With r²SCAN on r²SCAN+rVV10 geometries, we obtain for a free-standing (112) film of 8 cation layers cut from tetragonal (P42/nmc) HfO2 (indexed on a 3.6 × 3.6 × 5.2 Å cell, at -3% biaxial strain, bare) (remark: not checked against measurements; it may have no barrier to the lower form; only metastable) a specific surface energy (mean of both faces, relative to the equally strained crystal) of 1.68 J/m2, an energy above the unstrained bulk P21/c phase of 667.7 meV per cation and an absolute vacuum-level difference between the two surfaces of 0.00 eV.